Q: What does PET-OMat-S (machine-learned potential) give for InTl₂CsCl₆ [R3, no. 146]?
A: The bulk modulus is 14 GPa.

Q: What does DSH give for C₅H₃ClN₂O₂ [P1, no. 1] (at 4 gigapascals)?
A: The calculated band gap is 4.6 eV.

Task: estimate the LDA result for Mg6InAl [Amm2].
Answer: volume 21 Å³/atom

Q: What does HISS give for Fe₆BSi₂ [P6̄2m, no. 189]?
A: The calculated band gap is 0.0 eV.

Task: estimate the r2SCAN+D3(BJ) result for V₄Te₇Se [P3m1, no. 156] (remark: doubtful: the cell and its end members may not have kept one structure).
Answer: energy of mixing from VTe2 and VSe2 in the P-3m1 structure -20.17 meV/atom

Q: What does LDA give for half-Heusler NbIrGe [F-43m] (remark: doubtful)?
A: The hole mass (harmonic mean over directions) is 0.667 m_e.

Task: estimate the MACE-MPA-0 (machine-learned potential) result for GaIn₄P₃As₂ [R3m, no. 160].
Answer: lowest optical phonon at the zone centre (negative if imaginary) 33.71 cm⁻¹

Task: estimate the PET-OMAD-S (machine-learned potential) result for TiRh3 [Pm-3m] (+3% uniaxial strain along [001], other dimensions held) (remark: without LO-TO splitting).
Answer: highest zone-center phonon 207 cm-1

Task: estimate the PBEsol result for WRuO₅ [Amm2, no. 38].
Answer: elastic Debye temperature 528.8 K

Q: What does PBEsol give for AlCo₃Ti₂ [R3̄m, no. 166]?
A: The formation energy is -0.4 eV/atom.

Q: What does HSE06 give for CoRuPd4Al6 [I4/mmm]?
A: The shear modulus (Hill average) is 83.81 GPa, the Young's modulus (Hill average) is 217.1 GPa, the Poisson's ratio (Hill average) is 0.295, the longitudinal speed of sound in a polycrystal is 6.146 km/s, the transverse speed of sound in a polycrystal is 3.313 km/s and the elastic Debye temperature is 461.9 K.

Task: estimate the HSE06 result for CdBaSe₂ [P6₃/mmc, no. 194].
Answer: calculated band gap 1.9 eV

Task: estimate the MACE-MPA-0 (machine-learned potential) result for Zn₄MgSeTe₄ [Imm2, no. 44].
Answer: lowest optical phonon at the zone centre (negative if imaginary) 37.32 cm⁻¹

Task: estimate the r2SCAN result for MoWTa₂ [P4mm, no. 99].
Answer: resistivity times mean free path, ρλ (in the basal plane) 7.080 10⁻¹⁶ Ω m² and resistivity times mean free path, ρλ (along c) 8.330 10⁻¹⁶ Ω m²

Q: What does HSE06 give for In₃MgBa₂ [Cm, no. 8]?
A: The formation energy is -0.5 eV/atom.

Task: estimate the PBEsol+SOC result for Al₈CoFeMn₂ [I4/mmm, no. 139].
Answer: density of states within about 0.4 eV of the Fermi level 0.547 states/eV per atom, largest spin moment on one atom 0.991 μB, largest orbital moment on one atom, in size 0.021 μB and energy of mixing from MnFeAl4 and MnCoAl4 in the P4/mmm structure 5.690 meV/atom

Q: What does PBEsol give for Ga₂SSe₂ [Imm2, no. 44] ((001)-plane biaxial strain: +2%, cell clamped out of plane)?
A: The calculated band gap is 1.2 eV.

Task: estimate the r2SCAN result for AlCuAg₂ [P4mm, no. 99].
Answer: density of states within about 0.2 eV of the Fermi level 0.240 states/eV per atom, mean Fermi velocity 9.853 10⁵ m/s, Drude plasma energy (mean over directions) 7.611 eV, Drude plasma energy (in the basal plane) 7.831 eV, Drude plasma energy (along c) 7.149 eV and resistivity times mean free path, ρλ (mean over directions) 10.24 10⁻¹⁶ Ω m²

Task: estimate the MACE-MPA-0 (machine-learned potential) result for Ca₆S₅Se [C2/m, no. 12] (ε_[100] = -3%, uniaxial).
Answer: volume 24 Å³/atom

Task: estimate the r2SCAN result for La₂S₂Po [C2/m, no. 12].
Answer: mean electronic relative permittivity 7.129 and long-wavelength refractive index (mean over directions) 2.670

Task: estimate the optB88-vdW result for Lu₂Li₂STe₃ [C2, no. 5].
Answer: electron effective mass 0.78 m_e

Task: estimate the PET-OMat-S (machine-learned potential) result for Pd₈Te [I4/mmm, no. 139] (ε_[001] = +2%, uniaxial).
Answer: lowest optical phonon at the zone centre (negative if imaginary) 52.55 cm⁻¹

Q: What does PBEsol give for BaCa5Ga2O2 [I4/mmm]?
A: The bulk modulus is 50 GPa.

Task: estimate the r2SCAN result for Os₂SrO₆ [P3̄1m, no. 162].
Answer: volume 14 Å³/atom